Simulation summary

compound & space group & theory & result & measured \\
\hline
Ge5O(AsO4)6 & R-3c & r²SCAN+rVV10 & vertical energy gap from the conduction band edge to the next band up 0.61 eV; minimum splitting between the top two valence bands near the VBM 0.00 eV; hole effective mass in the lightest direction 6.04 mₑ; depth of the highest opposite-spin valence state below the valence band maximum 0.00 eV; separation ΔE between the top valence band and the next lower band at the hole band edge 0.00 eV & - \\
InBrCl$_2$ & C2/c & r²SCAN+rVV10 & vertical energy gap from the conduction band edge to the next band up 0.26 eV; minimum splitting between the top two valence bands near the VBM 0.00 eV; hole effective mass in the lightest direction 2.24 mₑ; m$_h$* along the heaviest direction 11.13 mₑ; depth of the highest opposite-spin valence state below the valence band maximum 0.00 eV; separation ΔE between the top valence band and the next lower band at the hole band edge 0.03 eV & - \\
GeSi2O6 & Pbcn & r²SCAN+rVV10 & vertical energy gap from the conduction band edge to the next band up 0.97 eV; minimum splitting between the top two valence bands near the VBM 0.09 eV; hole effective mass in the lightest direction 0.61 mₑ; m$_h$* along the heaviest direction 8.54 mₑ; depth of the highest opposite-spin valence state below the valence band maximum 0.00 eV; separation ΔE between the top valence band and the next lower band at the hole band edge 0.16 eV & - \\
silicon dicarbide (SiC$_2$) & Pna2$_1$ & r2SCAN & vertical energy gap from the conduction band edge to the next band up 0.73 eV; minimum splitting between the top two valence bands near the VBM 0.89 eV; hole effective mass in the lightest direction 0.34 mₑ; m$_h$* along the heaviest direction 0.84 mₑ; depth of the highest opposite-spin valence state below the valence band maximum 0.00 eV; separation ΔE between the top valence band and the next lower band at the hole band edge 1.16 eV & - \\
Ge11Si5O32 & P-4 & r2SCAN & vertical energy gap from the conduction band edge to the next band up 1.47 eV; minimum splitting between the top two valence bands near the VBM 0.00 eV; hole effective mass in the lightest direction 13.92 mₑ; m$_h$* along the heaviest direction 17.18 mₑ; depth of the highest opposite-spin valence state below the valence band maximum 0.00 eV; separation ΔE between the top valence band and the next lower band at the hole band edge 0.03 eV & - \\
YAgScGaO5 & P31m & r2SCAN & vertical energy gap from the conduction band edge to the next band up 1.30 eV; minimum splitting between the top two valence bands near the VBM 0.00 eV; hole effective mass in the lightest direction 2.26 mₑ; depth of the highest opposite-spin valence state below the valence band maximum 0.00 eV; separation ΔE between the top valence band and the next lower band at the hole band edge 0.00 eV & - \\
Li$_2$ZnS$_2$ & P4$_2$/nmc & r2SCAN & vertical energy gap from the conduction band edge to the next band up 0.44 eV; minimum splitting between the top two valence bands near the VBM 0.00 eV; hole effective mass in the lightest direction 1.11 mₑ; m$_h$* along the heaviest direction 1.15 mₑ; depth of the highest opposite-spin valence state below the valence band maximum 0.00 eV; separation ΔE between the top valence band and the next lower band at the hole band edge 0.00 eV & - \\
Cu$_3$GaAl$_{10}$O$_{18}$ & C2/m & r2SCAN & vertical energy gap from the conduction band edge to the next band up 0.98 eV; minimum splitting between the top two valence bands near the VBM 0.00 eV; hole effective mass in the lightest direction 2.21 mₑ; depth of the highest opposite-spin valence state below the valence band maximum 0.00 eV; separation ΔE between the top valence band and the next lower band at the hole band edge 0.00 eV & - \\
Ga$_2$AlGe$_3$As$_3$O$_{18}$ & P321 & r²SCAN+rVV10 & vertical energy gap from the conduction band edge to the next band up 3.14 eV; minimum splitting between the top two valence bands near the VBM 0.02 eV; hole effective mass in the lightest direction 0.57 mₑ; m$_h$* along the heaviest direction 8.30 mₑ; depth of the highest opposite-spin valence state below the valence band maximum 0.00 eV; separation ΔE between the top valence band and the next lower band at the hole band edge 0.31 eV & - \\
BaSnF6 & R-3 & r2SCAN & vertical energy gap from the conduction band edge to the next band up 4.61 eV; minimum splitting between the top two valence bands near the VBM 0.00 eV; hole effective mass in the lightest direction 13.71 mₑ; m$_h$* along the heaviest direction 32.73 mₑ; depth of the highest opposite-spin valence state below the valence band maximum 0.00 eV; separation ΔE between the top valence band and the next lower band at the hole band edge 0.10 eV & - \\
Ge2SiO6 & P42/mnm & r2SCAN & vertical energy gap from the conduction band edge to the next band up 2.19 eV; minimum splitting between the top two valence bands near the VBM 0.52 eV; hole effective mass in the lightest direction 1.20 mₑ; m$_h$* along the heaviest direction 1.87 mₑ; depth of the highest opposite-spin valence state below the valence band maximum 0.00 eV; separation ΔE between the top valence band and the next lower band at the hole band edge 0.84 eV & - \\
8H-silicon carbide & P6$_3$mc & r2SCAN & vertical energy gap from the conduction band edge to the next band up 0.35 eV; minimum splitting between the top two valence bands near the VBM 0.00 eV; hole effective mass in the lightest direction 1.15 mₑ; m$_h$* along the heaviest direction 1.49 mₑ; depth of the highest opposite-spin valence state below the valence band maximum 0.00 eV; separation ΔE between the top valence band and the next lower band at the hole band edge 0.00 eV & SiC (α, P63mc): hole mass = 1 m_e (weighted average) \\
Ca4Al6O13 & I-43m & a calculation of effective masses (r²SCAN on HSE06's structure, without spin-orbit coupling) & vertical energy gap from the conduction band edge to the next band up 2.39 eV; minimum splitting between the top two valence bands near the VBM 0.00 eV; depth of the highest opposite-spin valence state below the valence band maximum 0.00 eV; separation ΔE between the top valence band and the next lower band at the hole band edge 0.00 eV & - \\
SiBAsO$_6$ & C2 & r²SCAN+rVV10 & vertical energy gap from the conduction band edge to the next band up 1.37 eV; minimum splitting between the top two valence bands near the VBM 0.19 eV; hole effective mass in the lightest direction 4.51 mₑ; m$_h$* along the heaviest direction 19.58 mₑ; depth of the highest opposite-spin valence state below the valence band maximum 0.00 eV; separation ΔE between the top valence band and the next lower band at the hole band edge 0.43 eV & - \\
Li2HgCl4 & Fd-3m & r²SCAN+rVV10 & vertical energy gap from the conduction band edge to the next band up 0.30 eV; minimum splitting between the top two valence bands near the VBM 0.00 eV; hole effective mass in the lightest direction 1.77 mₑ; m$_h$* along the heaviest direction 1.77 mₑ; depth of the highest opposite-spin valence state below the valence band maximum 0.00 eV; separation ΔE between the top valence band and the next lower band at the hole band edge 0.00 eV & - \\
KNa$_2$NbS$_4$ & P-42$_1$c & r²SCAN+rVV10 & vertical energy gap from the conduction band edge to the next band up 0.03 eV; minimum splitting between the top two valence bands near the VBM 0.09 eV; hole effective mass in the lightest direction 1.84 mₑ; m$_h$* along the heaviest direction 2.68 mₑ; depth of the highest opposite-spin valence state below the valence band maximum 0.00 eV; separation ΔE between the top valence band and the next lower band at the hole band edge 0.09 eV & - \\
Li$_2$SnTeO$_6$ & Pnn2 & r²SCAN+rVV10 & vertical energy gap from the conduction band edge to the next band up 1.76 eV; minimum splitting between the top two valence bands near the VBM 0.09 eV; hole effective mass in the lightest direction 1.28 mₑ; m$_h$* along the heaviest direction 9.07 mₑ; depth of the highest opposite-spin valence state below the valence band maximum 0.00 eV; separation ΔE between the top valence band and the next lower band at the hole band edge 0.23 eV & - \\
SrPr$_2$Sc$_2$O$_7$ & Cmc2$_1$ & r²SCAN+rVV10 & vertical energy gap from the conduction band edge to the next band up 0.28 eV; minimum splitting between the top two valence bands near the VBM 0.00 eV; hole effective mass in the lightest direction 0.97 mₑ; m$_h$* along the heaviest direction 12.9 mₑ; depth of the highest opposite-spin valence state below the valence band maximum 0.00 eV; separation ΔE between the top valence band and the next lower band at the hole band edge 0.05 eV & - \\
spinel cadmium orthosilicate & - & r²SCAN+rVV10 & vertical energy gap from the conduction band edge to the next band up 2.02 eV; minimum splitting between the top two valence bands near the VBM 0.00 eV; hole effective mass in the lightest direction 1.63 mₑ; m$_h$* along the heaviest direction 1.63 mₑ; depth of the highest opposite-spin valence state below the valence band maximum 0.00 eV; separation ΔE between the top valence band and the next lower band at the hole band edge 0.00 eV & - \\
Cs$_2$AgScF$_6$ & Fm-3m & r²SCAN+rVV10 & vertical energy gap from the conduction band edge to the next band up 1.11 eV; minimum splitting between the top two valence bands near the VBM 0.00 eV; hole effective mass in the lightest direction 4.41 mₑ; m$_h$* along the heaviest direction 4.41 mₑ; depth of the highest opposite-spin valence state below the valence band maximum 0.00 eV; separation ΔE between the top valence band and the next lower band at the hole band edge 0.00 eV & - \\
Cu$_3$Ga$_2$Al$_9$O$_{18}$ & P-1 & r2SCAN & vertical energy gap from the conduction band edge to the next band up 1.04 eV; minimum splitting between the top two valence bands near the VBM 0.00 eV; hole effective mass in the lightest direction 2.26 mₑ; depth of the highest opposite-spin valence state below the valence band maximum 0.00 eV; separation ΔE between the top valence band and the next lower band at the hole band edge 0.00 eV & - \\
Ac$_3$TaO$_7$ & Cmcm & r²SCAN+rVV10 & vertical energy gap from the conduction band edge to the next band up 0.36 eV; minimum splitting between the top two valence bands near the VBM 0.00 eV; hole effective mass in the lightest direction 1.40 mₑ; m$_h$* along the heaviest direction 6.32 mₑ; depth of the highest opposite-spin valence state below the valence band maximum 0.00 eV; separation ΔE between the top valence band and the next lower band at the hole band edge 0.23 eV & - \\
lithium carbide (Li$_2$C$_2$) & Immm & r2SCAN & vertical energy gap from the conduction band edge to the next band up 3.25 eV; minimum splitting between the top two valence bands near the VBM 0.81 eV; hole effective mass in the lightest direction 0.94 mₑ; m$_h$* along the heaviest direction 6.17 mₑ; depth of the highest opposite-spin valence state below the valence band maximum 0.00 eV; separation ΔE between the top valence band and the next lower band at the hole band edge 1.75 eV & - \\
AlGeO$_2$(AsO$_4$) & P1 & r²SCAN+rVV10 & vertical energy gap from the conduction band edge to the next band up 3.58 eV; minimum splitting between the top two valence bands near the VBM 0.31 eV; hole effective mass in the lightest direction 3.81 mₑ; m$_h$* along the heaviest direction 21.03 mₑ; depth of the highest opposite-spin valence state below the valence band maximum 0.00 eV; separation ΔE between the top valence band and the next lower band at the hole band edge 0.75 eV & - \\